DFT results

| formula | symmetry | case | theory | isotropic HFCC for ¹³C [MHz] | b(¹³C) (where A∥ = a + 2b) [MHz] | Voronoi atomic spin population ρ [electrons] |
|---|---|---|---|---|---|---|
| 4H-SiC | P6₃mc | Ti–N defect pair (Ti_Si–Nᵢ), 4H polytype, charge +2, spin 1/2, on the quasi-cubic site of Si, about Cs symmetry, nucleus: C with 1 N at 1.26 Å, 2 Si at 1.90 Å and 1 Ti at 2.79 Å, 1.26 Å from the atom with the most spin | PBEsol on HSE06 geometries | -17.8 | 13.7 | 0.123 |